First-principles data

ZrTiNi2Ge4 [P4mm], at 15 GPa by r2SCAN -> minimum optical phonon frequency ω$_{min}$ at the Γ point (imaginary modes negative) 113.6 cm⁻¹
CaMn2As2 [P-3m1], +3% biaxial strain in the (0001) plane, other dimensions held by PBEsol (remark: not the ground state) -> minimum optical phonon frequency ω$_{min}$ at the Γ point (imaginary modes negative) 90.20 cm⁻¹
Cd2PtAg [Pmmm] by PBEsol -> minimum optical phonon frequency ω$_{min}$ at the Γ point (imaginary modes negative) 76.50 cm⁻¹, λ 0.262, conduction-electron mean free path at 300 K 18.32 nm
Rh$_2$In$_3$ [P-3m1], -1.6% uniaxial strain along [0001] by PET-OMat-S (machine-learned potential) -> minimum optical phonon frequency ω$_{min}$ at the Γ point (imaginary modes negative) 101.1 cm⁻¹